DFT results

Rh7As in No. 225 by DFT-r2SCAN => area fraction of {100} facets in the Wulff shape 10.6 %